Ni-site Ti in the Σ5 (310)/[001] symmetric tilt GB of NiAl with the CsCl structure, 1.29 solute atoms/nm² | DFT-r2SCAN | minimum Ti-Ni distance 2.65 Å | minimum Ti-Al distance 2.65 Å | additional expansion perpendicular to the boundary plane vs. the clean boundary 0.11 Å